First-principles data

Task: estimate the scalar-relativistic LDA result for a neutral Y atom interacting with a neutral In atom in vacuum (zero of energy at infinitely separated atoms, lowest electronic state obtained) (remark: not checked against measurements).
Answer: V(r = 1.3 Å) 65.83 eV, V(r = 1.4 Å) 44.72 eV, V(r = 1.5 Å) 30.35 eV, V(r = 1.6 Å) 20.52 eV, V(r = 1.8 Å) 9.119 eV and V(r = 2 Å) 3.465 eV

Task: estimate the scalar-relativistic Hartree-Fock result for a neutral Br atom interacting with a neutral Sn atom in vacuum (zero of energy at infinitely separated atoms, lowest electronic state obtained) (remark: not checked against measurements).
Answer: V(r = 0.7 Å) 878.2 eV, V(r = 0.8 Å) 538.0 eV, V(r = 0.9 Å) 330.2 eV, V(r = 1 Å) 207.8 eV, V(r = 1.1 Å) 134.8 eV and V(r = 1.2 Å) 89.66 eV

Task: estimate the scalar-relativistic r2SCAN result for a neutral Ca atom interacting with a neutral Ti atom in vacuum (zero of energy at infinitely separated atoms, lowest electronic state obtained) (remark: not checked against measurements; r2SCAN's free Ti atom has a configuration that isn't the lowest in CCSD(T)).
Answer: V(r = 1.4 Å) 14.97 eV, V(r = 1.5 Å) 9.681 eV, V(r = 1.6 Å) 6.244 eV, V(r = 1.8 Å) 2.435 eV, V(r = 2 Å) 0.777 eV and V(r = 2.2 Å) -0.013 eV

Q: What does scalar-relativistic ωB97M-V give for a neutral He atom interacting with a neutral W atom in vacuum (zero of energy at infinitely separated atoms, lowest electronic state obtained) (remark: not checked against measurements)?
A: The V(r = 0.35 Å) is 673.0 eV, the V(r = 0.4 Å) is 476.2 eV, the V(r = 0.45 Å) is 343.7 eV and the V(r = 0.5 Å) is 252.3 eV.

Q: What does scalar-relativistic LDA give for a neutral Ag atom interacting with a neutral Os atom in vacuum (zero of energy at infinitely separated atoms, lowest electronic state obtained) (remark: not checked against measurements)?
A: The V(r = 0.9 Å) is 418.6 eV and the V(r = 1 Å) is 255.0 eV.

Task: estimate the scalar-relativistic PBE0 result for a neutral Xe atom interacting with a neutral W atom in vacuum (zero of energy at infinitely separated atoms, lowest electronic state obtained) (remark: not checked against measurements; lacks spin-orbit coupling, which matters here).
Answer: V(r = 3.25 Å) 0.026 eV

Q: What does scalar-relativistic Hartree-Fock give for a neutral Si atom interacting with a neutral Cu atom in vacuum (zero of energy at infinitely separated atoms, lowest electronic state obtained) (remark: not checked against measurements)?
A: The V(r = 1.8 Å) is 1.073 eV and the V(r = 2 Å) is -0.083 eV.

Q: What does scalar-relativistic MP2 give for a neutral He atom interacting with a neutral Sn atom in vacuum (zero of energy at infinitely separated atoms, lowest electronic state obtained) (remark: not checked against measurements)?
A: The V(r = 0.1 Å) is 6729.1 eV, the V(r = 0.125 Å) is 4644.7 eV, the V(r = 0.15 Å) is 3382.9 eV, the V(r = 0.2 Å) is 2013.7 eV, the V(r = 0.25 Å) is 1306.2 eV and the V(r = 0.3 Å) is 877.5 eV.